DFT results

Q: What does PBEsol give for MnFe₂Pd₃Ni₆ [Pmm2]?
A: The E_f is -0.1 eV atom⁻¹.